Calculated properties

## Si(100)-(2×1), with one H on each dimer atom, etch step (*Si)2(*SiH)SiH + H2O2(g) → (*Si)(*SiH)SiH(OH) + *Si(OH) (H2O2 breaking the Si-Si back bond), 1.18 nm² cell
r²SCAN+rVV10 results
zero-point energy correction to the pre-reaction adsorption energy: 0.03 eV
ZPE correction to the reaction energy (separated reactants → product): 0.07 eV